Calculations on rhombohedral CdGaSbSe (R3m) with HISS+SOC yield a conduction-band effective mass of 0.08 m_0.
With LDA, we obtain for cubic CaMgYZn (F-43m) a N(E) within ~0.2 eV of EF of 0.794 states/eV per atom and a mean Fermi velocity ⟨vF⟩ of 3.906 10⁵ m/s.
With HSE06, we obtain for the neutral point defect V(Ca) in cubic BaCa3Pd (Pm-3m) (35-atom simulation cell) a N(E) within ~0.4 eV of EF of 0.743 states/eV per atom.
Calculations on the (110) orthorhombic ordered HgSe0.5Te0.5 surface (Pmn2_1) (t_film = 12.0 Å) with PBEsol (remark: doubtful: the cells may differ in a second way, such as a distortion that only some of them made, so their differences needn't come from the stated change) yield a calculated bandgap energy of 0.68 eV.
Calculations on monoclinic In2S5 (C2/m) with r2SCAN+D4 (remark: doubtful: it includes the strain energy of another functional's geometry) yield an E_f of -0.38 eV/atom.
With r2SCAN, we obtain for the point defect Se(Cl) (next to 1 Au) in tetragonal Cs2CuAuCl6 (I4/mmm) (1 out of 18) a cell parameter a of 7.268 Å, a c lattice constant of 10.85 Å, an average distance from the impurity site to its closest neighbour of 2.476 Å and a per-atom volume change ΔV/V0 of 1.106 %.
Calculations on the (111) antifluorite Mg2C surface (t_film = 15.7 Å) with HSE12s yield a calculated bandgap energy of 1.39 eV.
Calculations on the (10-11) rhombohedral YTi6Sn4 surface (R-3m) (t_film = 4.8 Å) with r2SCAN yield a surface formation energy of 1.52 J m-2.